First-principles data

GGA-PBEsol run on undoped tetragonal Hf₀.₇₅Zr₀.₂₅O₂ (P42/nmc) with charge-uncompensated vacancies on 6.25% of O sites, stress-free, Hf₂₄Zr₈O₆₀ SQS supercell, one configuration (remark: not checked against measurements; the tetragonal cell is distorted, and is tetragonal only on average; the cell is held, and may deform if free; the gap is narrow, which makes responses unsure) finished: one third of the trace of the optical dielectric tensor = 6.50
GGA-PBEsol run on polar orthorhombic (Pca21) HfO2 with La on 12.5% of the cation sites and Ta on 12.5% of the cation sites, stress-free, one quasi-random Hf24La4Ta4O64 cell (remark: not checked against measurements; the polar phase is strongly distorted) finished: one third of the trace of the optical dielectric tensor = 5.17
HSE run on tetragonal (P42/nmc) ZrO2 with Ge on 6.25% of the cation sites and uncompensated vacancies on 1.56% of the O sites, stress-free, one quasi-random Zr30Ge2O63 cell (remark: not checked against measurements) finished: one third of the trace of the optical dielectric tensor = 4.74
r2SCAN+rVV10 run on undoped tetragonal Hf₀.₅Zr₀.₅O₂ (P42/nmc) with charge-uncompensated vacancies on 1.56% of O sites, in-plane cell vectors of the polar phase's (111) plane scaled by +2% biaxial strain, own orientation of lowest energy, one special quasi-random Hf₁₆Zr₁₆O₆₃ cell (remark: not checked against measurements; the tetragonal cell is distorted, and is tetragonal only on average) finished: one third of the trace of the optical dielectric tensor = 5.04
r2SCAN+rVV10 run on Ce-doped tetragonal HfO₂ (P42/nmc) with 6.25% of the cation sites substituted, stress-free, Hf₃₀Ce₂O₆₄ SQS supercell, one configuration (remark: not checked against measurements) finished: one third of the trace of the optical dielectric tensor = 4.92
LDA run on In-doped tetragonal (P42/nmc) HfO₂ with In on 12.5% of cation sites and compensating vacancies on 3.12% of O sites, stress-free, Hf₂₈In₄O₆₂ SQS supercell, one configuration (remark: not checked against measurements; the tetragonal cell is distorted, and is tetragonal only on average; the cell is held, and may deform if free) finished: one third of the trace of the optical dielectric tensor = 5.14
r2SCAN+rVV10 run on P21/c ZrO₂ with 3.12% of the cations replaced by Ti, stress-free, Zr₃₁TiO₆₄ SQS supercell, one configuration (remark: not checked against measurements) finished: one third of the trace of the optical dielectric tensor = 4.95
r²SCAN run on P21/c ZrO₂ co-doped with 3.12% Y on the cation sublattice and 1.56% F on the anion sublattice, stress-free, Zr₃₁YO₆₃F SQS supercell, one configuration (remark: not checked against measurements) finished: one third of the trace of the optical dielectric tensor = 4.79